Computed values

| Crystal | Case | Method | Remark | Result |
|---|---|---|---|---|
| gaseous Te(NH2) | name: amidotellurium | ωB97M-V//ωB97X-D3(BJ) | - | negative-ion energy change on relaxing from the neutral's geometry -0.35 eV |
| amorphous phase of In-Ga-Zn-O with 1:3:6 cation stoichiometry | Zn atom (bonded to 4 O; 3.71 Å from the defect) at an O vacancy (charge 0; the missing O was bonded to 4 Zn; nearest metals Zn at 1.6 Å, Zn at 1.7 Å, Zn at 1.8 Å, Zn at 1.9 Å and Zn at 2.7 Å) | LAK on r2SCAN geometries | such values missed their lab check; a learned potential made the glass | ⁶⁷Zn quadrupole coupling constant (C_Q) 26.3 MHz |
| amorphous InGaZnO4 quenched at 3 K/ps | O atom (bonded to 4 In at 2.05 to 2.29 Å), defect-free, quenched sample 4 | HSE06 on r2SCAN geometries | such values missed their lab check; a learned potential made the glass | ¹⁷O quadrupole coupling constant (C_Q) -1.72 MHz |
| bare TiN(100) surface | reaction C4H12NSi* + H2O → C4H13NOSi + H* at a full inhibitor layer of bis(dimethylamino)dimethylsilane (bound by SiMe2(NMe2)2 → SiC4H12N* + C2H6N*; 1.1 per nm²), 1.78 nm² cell | r2SCAN+rVV10 | this method missed its lab check on layers' densities and losses | net reaction energy with reactants and products at infinite separation 1.08 eV |
| CH3CCCCH3 adsorbed on Co/Si-terminated CoSi2(110) | - | RPBE//rev-vdW-DF2 | the same calculation in rev-vdW-DF2 missed its lab check | formation energy with CH4(g) and H2(g) as reference states 6.29 eV |
| amorphous In-Ga-Zn oxide (In:Ga:Zn = 2:1:2) | O atom (bonded to 4 In; 3.81 Å from the defect) at an O vacancy (charge 0; the missing O was bonded to 1 In, 1 Ga and 1 Zn; nearest metals Zn at 1.7 Å, In at 1.8 Å, Ga at 2.4 Å, Zn at 2.9 Å and In at 3.2 Å) | LAK on r2SCAN geometries | such values missed their lab check; a learned potential made the glass | ¹⁷O quadrupole coupling constant (C_Q) -2.75 MHz |
| Al(N(CH3)2)(C2H5)2 adsorbed on Al-terminated Al3Ta(110) | - | optB88-vdW//rev-vdW-DF2 | the same calculation in rev-vdW-DF2 missed its lab check on binding energies; some starts fell apart, so it may be short-lived | adsorption free energy in the harmonic approximation at 200 °C and 10 Pa -0.53 eV; adsorption free energy in the harmonic approximation at 300 °C and 10 Pa -0.21 eV; adsorption free energy in the harmonic approximation at 400 °C and 10 Pa 0.11 eV |
| monoclinic (P21/c) HfO2 with Lu on 12.5% of the cation sites and compensating vacancies on 3.12% of the O sites | stress-free, one quasi-random Hf28Lu4O62 cell | HSE06 on r2SCAN+rVV10 geometries | not checked against measurements | ΔE relative to the polar Pca2_1 phase -51.9 meV per formula unit |